First-principles data

* clean TiN(100), MoCl5 adsorbed on a full inhibitor layer of pyridine (bound by pyridine → C5H4N* + ½ H2; 4.5 per nm²), in-plane cell area 1.78 nm²: transition-state theory on optB88-vdW//r2SCAN+rVV10 (remark: not checked against measurements; each molecule is taken to wait as the bound ion; its electronic state is in doubt; the adsorbed precursor is ionized, so this holds only at about one per cell; with estimated vibrations) Arrhenius activation energy of molecular desorption (400 °C) 2.09 eV, log10 of the rate constant of molecular desorption in s⁻¹ (250 °C) -3.3, log10 of the rate constant of molecular desorption in s⁻¹ (400 °C) 1.2, log10 of the rate constant of molecular desorption in s⁻¹ (550 °C) 4.0